Task: estimate the HISS result for V_Si near the polar-face nitrided SiO2–4H-SiC interface (interface 1, nitrided SiO2 against the Si face ((0001)) of 4H-SiC, 3.2 Å into the 4H-SiC) (remark: one site in one model; the defect moves or rebonds away from this site; its rebonding leaves an atom further out short of a bond; a broken-symmetry spin state; the same calculation in HSE06 missed its lab check).
Answer: E(+1/0) − EV in terms of the 4H-SiC valence band edge 2.10 eV